Simulation summary

Co incorporated on the Cu sublattice in Cu2O3Sr in Cmmm, #65 (8.33% Co-doped) was studied in GGA-PBEsol, where its mean density of states in a window of roughly ±0.4 eV centred on E_F equals 0.377 states/eV per atom, its spin polarization P close to the Fermi level equals -22.89 %, its total spin magnetic moment of the cell equals 2.037 μ_B and its highest spin moment of any atom equals 1.452 μ_B. Sb incorporated on the Te sublattice in S2Se5TeZr4 in P3m1, #156 (1 in every 4 substituted) was studied in r²SCAN, where its mean density of states in a window of roughly ±0.4 eV centred on E_F equals 0.171 states/eV per atom. A neutral Ti vacancy in C4Nb4Ti in I4/m, #87 (36-atom supercell) was studied in r2SCAN+D3(BJ), where its mean density of states in a window of roughly ±0.4 eV centred on E_F equals 0.317 states/eV per atom. Within r2SCAN+D3(BJ), Hf incorporated on the Ti sublattice (next to 8 Ru) in MoRu3Ti4 in P4/mmm, #123 (1 in every 16 substituted) is found to have a mean density of states in a window of roughly ±0.4 eV centred on E_F of 0.540 states/eV per atom. Within HISS, CCrFe2Sn in P4/mmm, #123 is found to have a mean density of states in a window of roughly ±0.4 eV centred on E_F of 0.327 states/eV per atom, a spin polarization P close to the Fermi level of -25.86 % and a highest spin moment of any atom of 2.998 μ_B. Within GGA-PBEsol, Ge incorporated on the As sublattice in As2CuPd7 in I4/mmm, #139 (1 in every 6 substituted) (remark: doubtful: it relaxed to a cell whose proportions differ from the given one's by over 8%) is found to have a mean density of states in a window of roughly ±0.4 eV centred on E_F of 0.476 states/eV per atom. Within optB88-vdW, Ga3O6Ti in R3, #146 is found to have a mean density of states in a window of roughly ±0.4 eV centred on E_F of 0.339 states/eV per atom, a spin polarization P close to the Fermi level of 91.73 % and a highest spin moment of any atom of 0.806 μ_B. A neutral Pd vacancy (next to 5 Ga, 2 Ge and 6 Pd) in Ga3GePd4 in R3, #146 (32-atom supercell) was studied in HSE, where its mean density of states in a window of roughly ±0.4 eV centred on E_F equals 0.183 states/eV per atom. A neutral Au-on-Pt antisite in Ba6Pt2Au in P-31m (27-atom cell) was studied in HSE, where its mean density of states in a window of roughly ±0.4 eV centred on E_F equals 0.622 states/eV per atom. Within MS1, neutral Zr on the Ga site in Ga2PtZr2 in P4/mbm, #127 (30-atom supercell) is found to have a mean density of states in a window of roughly ±0.4 eV centred on E_F of 0.464 states/eV per atom. C2MoTi in R3m, #160 was studied in GGA-PBEsol, where its mean density of states in a window of roughly ±0.4 eV centred on E_F equals 0.101 states/eV per atom. Within GGA-PBEsol, AgGeP3Si in Cm, #8 is found to have a mean density of states in a window of roughly ±0.4 eV centred on E_F of 0.144 states/eV per atom.